Formula  Space group  Method  Result
ordered chalcopyrite zinc tin diphosphide  -  DFT (r2SCAN)  Zn 3d electron count per atom (filled states) 10; normalized first moment of the occupied Zn 3d projected density of states about the VBM -6.85 eV; Sn 5s electron count per atom (filled states) 1.3; normalized first moment of the occupied Sn 5s projected density of states about the VBM -8.38 eV; Sn 5p electron count per atom (filled states) 2.2; P 3p electron count per atom (filled states) 4.1
La5FePb3  P63/mcm  DFT (r2SCAN)  La 5d electron count per atom (filled states) 2.1; normalized first moment of the occupied La 5d projected density of states about E_F -1.42 eV; La 4f electron count per atom (filled states) 0.1; normalized first moment of the occupied La 4f projected density of states about E_F -1.01 eV; Fe 3d electron count per atom (filled states) 6.8; normalized first moment of the occupied Fe 3d projected density of states about E_F -1.85 eV
Ti5Ru6Sn  Immm  DFT (r2SCAN)  Ti 3d electron count per atom (filled states) 2.7; normalized first moment of the occupied Ti 3d projected density of states about E_F -2.71 eV; Ru 4d electron count per atom (filled states) 7.4; normalized first moment of the occupied Ru 4d projected density of states about E_F -2.89 eV; Sn 5s electron count per atom (filled states) 1.3; normalized first moment of the occupied Sn 5s projected density of states about E_F -8.96 eV
rock-salt tin monoarsenide  Fm-3m  DFT (r2SCAN)  Sn 5s electron count per atom (filled states) 1.6; normalized first moment of the occupied Sn 5s projected density of states about E_F -6.87 eV; Sn 5p electron count per atom (filled states) 2.1; As 4s electron count per atom (filled states) 1.7; normalized first moment of the occupied As 4s projected density of states about E_F -10.85 eV; As 4p electron count per atom (filled states) 3.6
Np2AsN2  P-3m1  DFT (r2SCAN)  As 4p electron count per atom (filled states) 3.4; normalized first moment of the occupied As 4p projected density of states about E_F -1.99 eV; N 2p electron count per atom (filled states) 3.7; normalized first moment of the occupied N 2p projected density of states about E_F -3.46 eV
CaAs3  P-1  DFT (r2SCAN)  As 4s electron count per atom (filled states) 1.7; normalized first moment of the occupied As 4s projected density of states about E_F -11.07 eV; As 4p electron count per atom (filled states) 3.7; normalized first moment of the occupied As 4p projected density of states about E_F -3.36 eV
Sr2La3Si7  P-62m  DFT (r2SCAN)  La 5d electron count per atom (filled states) 2.4; normalized first moment of the occupied La 5d projected density of states about E_F -2.33 eV; La 4f electron count per atom (filled states) 0.2; normalized first moment of the occupied La 4f projected density of states about E_F -1.78 eV; Si 3p electron count per atom (filled states) 3.0; normalized first moment of the occupied Si 3p projected density of states about E_F -3.09 eV
AgH3C5O3S  P-1  DFT (r2SCAN)  O 2p electron count per atom (filled states) 4.9; normalized first moment of the occupied O 2p projected density of states about the VBM -3.60 eV; S 3p electron count per atom (filled states) 1.5; normalized first moment of the occupied S 3p projected density of states about the VBM -7.16 eV
AgGaO(SeO4)  C2/c  DFT (r2SCAN)  Se 4p electron count per atom (filled states) 1.4; normalized first moment of the occupied Se 4p projected density of states about the VBM -7.40 eV; O 2p electron count per atom (filled states) 4.9; normalized first moment of the occupied O 2p projected density of states about the VBM -4.04 eV
C15H19NO5  P-1  r²SCAN+rVV10  C 2p electron count per atom (filled states) 2.8; normalized first moment of the occupied C 2p projected density of states about the VBM -4.11 eV; H 1s electron count per atom (filled states) 0.7; normalized first moment of the occupied H 1s projected density of states about the VBM -4.40 eV; O 2p electron count per atom (filled states) 4.5; normalized first moment of the occupied O 2p projected density of states about the VBM -3.32 eV
PrMo2Si2C  P4/mmm  DFT (r2SCAN)  Pr 5d electron count per atom (filled states) 2.2; normalized first moment of the occupied Pr 5d projected density of states about E_F -3.19 eV; Mo 4d electron count per atom (filled states) 5.3; normalized first moment of the occupied Mo 4d projected density of states about E_F -3.05 eV; Si 3p electron count per atom (filled states) 2.7; normalized first moment of the occupied Si 3p projected density of states about E_F -3.51 eV
Eu3O4Br  Cmcm  DFT (r2SCAN)  Eu 5d electron count per atom (filled states) 1.2; normalized first moment of the occupied Eu 5d projected density of states about the VBM -2.79 eV; Eu 4f electron count per atom (filled states) 6.2; normalized first moment of the occupied Eu 4f projected density of states about the VBM -1.10 eV; O 2p electron count per atom (filled states) 4.8; normalized first moment of the occupied O 2p projected density of states about the VBM -2.24 eV
LuRuGe  Pnma  DFT (r2SCAN)  Ge 4s electron count per atom (filled states) 1.3; normalized first moment of the occupied Ge 4s projected density of states about E_F -9.23 eV; Ge 4p electron count per atom (filled states) 2.8; normalized first moment of the occupied Ge 4p projected density of states about E_F -3.32 eV
Sc11Rh4Ga9  Cmmm  DFT (r2SCAN)  Ga 4p electron count per atom (filled states) 2.4; normalized first moment of the occupied Ga 4p projected density of states about E_F -2.46 eV
Tl4SrZn3F12  Im-3m  DFT (r2SCAN)  Tl 6s electron count per atom (filled states) 1.9; normalized first moment of the occupied Tl 6s projected density of states about the VBM -1.85 eV; Tl 6p electron count per atom (filled states) 0.4; normalized first moment of the occupied Tl 6p projected density of states about the VBM -2.74 eV; Zn 3d electron count per atom (filled states) 10; normalized first moment of the occupied Zn 3d projected density of states about the VBM -3.12 eV
Ba2Zn3GaAl4  P-4m2  DFT (r2SCAN)  Ba 5p electron count per atom (filled states) 5.9; normalized first moment of the occupied Ba 5p projected density of states about E_F -13.23 eV; Zn 3d electron count per atom (filled states) 10; normalized first moment of the occupied Zn 3d projected density of states about E_F -7.33 eV; Ga 4s electron count per atom (filled states) 1.2; normalized first moment of the occupied Ga 4s projected density of states about E_F -6.42 eV
CsTlCO3  C2/m  DFT (r2SCAN)  C 2p electron count per atom (filled states) 1.4; normalized first moment of the occupied C 2p projected density of states about the VBM -5.66 eV; O 2p electron count per atom (filled states) 4.8; normalized first moment of the occupied O 2p projected density of states about the VBM -2.89 eV
CaPdAl  Imma  DFT (r2SCAN)  Pd 4d electron count per atom (filled states) 9.5; normalized first moment of the occupied Pd 4d projected density of states about E_F -3.26 eV; Al 3p electron count per atom (filled states) 2.7; normalized first moment of the occupied Al 3p projected density of states about E_F -2.44 eV
La2Ag2In3  C2/m  DFT (r2SCAN)  In 5s electron count per atom (filled states) 1.2; normalized first moment of the occupied In 5s projected density of states about E_F -5.74 eV; In 5p electron count per atom (filled states) 2.2; normalized first moment of the occupied In 5p projected density of states about E_F -2.39 eV
DyMnGe  Pnma  DFT (r2SCAN)  Dy 5d electron count per atom (filled states) 2.3; normalized first moment of the occupied Dy 5d projected density of states about E_F -2.25 eV; Mn 3d electron count per atom (filled states) 5.5; normalized first moment of the occupied Mn 3d projected density of states about E_F -3.17 eV; Ge 4s electron count per atom (filled states) 1.4; normalized first moment of the occupied Ge 4s projected density of states about E_F -9.00 eV
CaIrZn  Imma  DFT (r2SCAN)  Ir 5d electron count per atom (filled states) 8.6; normalized first moment of the occupied Ir 5d projected density of states about E_F -2.24 eV; Zn 3d electron count per atom (filled states) 10; normalized first moment of the occupied Zn 3d projected density of states about E_F -7.36 eV
SrAuAs2  Cmcm  DFT (r2SCAN)  Au 5d electron count per atom (filled states) 9.6; normalized first moment of the occupied Au 5d projected density of states about E_F -5.08 eV; As 4s electron count per atom (filled states) 1.8; normalized first moment of the occupied As 4s projected density of states about E_F -10.99 eV; As 4p electron count per atom (filled states) 3.9; normalized first moment of the occupied As 4p projected density of states about E_F -3.26 eV
ZnGa2Sn  Cmcm  DFT (r2SCAN)  Zn 3d electron count per atom (filled states) 9.9; normalized first moment of the occupied Zn 3d projected density of states about E_F -7.75 eV; Ga 4s electron count per atom (filled states) 1.4; normalized first moment of the occupied Ga 4s projected density of states about E_F -5.76 eV; Ga 4p electron count per atom (filled states) 2.2; normalized first moment of the occupied Ga 4p projected density of states about E_F -3.93 eV
Ta4GaC2S  P-6m2  DFT (r2SCAN)  C 2p electron count per atom (filled states) 3.3; normalized first moment of the occupied C 2p projected density of states about E_F -5.57 eV; S 3p electron count per atom (filled states) 4.5; normalized first moment of the occupied S 3p projected density of states about E_F -6.43 eV